Simulation summary

According to B2GP-PLYP-D3(BJ)//ωB97X-D3(BJ), the gas-phase DEA pathway of Fe(CO)4(N2) with Fe(CO)3(N2)⁻ as the ionic fragment and CO as the neutral fragment (remark: not checked against measurements; the double hybrid and the other functionals disagree; spin-contaminated) has a thermochemical threshold at 0 K of 1.61 eV. At the r²SCAN-D4//ωB97X-D3(BJ) level, the gas-phase dissociative ionization e⁻ + CoFCl(tmeda) → CoFCl⁺ + tmeda + 2 e⁻ (tmeda: tetramethylethylenediamine) (remark: not checked against measurements) shows a thermochemical threshold at 0 K of 12.41 eV. According to ωB97M-V//ωB97X-D3(BJ), the gas-phase dissociative electron attachment e⁻ + P(NHMe)3 → P(NHMe)2 + NHMe⁻ (remark: not checked against measurements) has a thermochemical threshold at 0 K of 2.91 eV. According to r²SCAN-D4//ωB97X-D3(BJ), the gas-phase dissociative ionization e⁻ + CrO2(OiPr)2 → CrO(OiPr)2⁺ + O + 2 e⁻ (remark: not checked against measurements; the double hybrid and the other functionals disagree) has a thermochemical threshold at 0 K of 12.82 eV. According to CCSD(T)//ωB97X-D3(BJ), the gas-phase dissociative ionization e⁻ + LaEt3 → LaEt2⁺ + C2H5 + 2 e⁻ (remark: not checked against measurements) has a thermochemical threshold at 0 K of 7.35 eV. At the PBE0-D3(BJ)//ωB97X-D3(BJ) level, the gas-phase ion-pair formation e⁻ + Y(OH)(OEt)2 → Y(OH)(OEt)⁺ + OEt⁻ + e⁻ (remark: not checked against measurements) shows a thermochemical threshold at 0 K of 8.53 eV. At the r²SCAN-D4//ωB97X-D3(BJ) level, the gas-phase dissociative ionization e⁻ + LaCl2(OSiMe3) → LaCl2⁺ + OSiMe3 + 2 e⁻ (remark: not checked against measurements) shows a thermochemical threshold at 0 K of 11.44 eV. According to CCSD(T)//ωB97X-D3(BJ), the gas-phase dissociative electron attachment e⁻ + TiCl3(O2CH) → TiCl3⁻ + O2CH (remark: not checked against measurements; some of this molecule's thresholds have a large triples correction) has a thermochemical threshold at 0 K of 2.37 eV.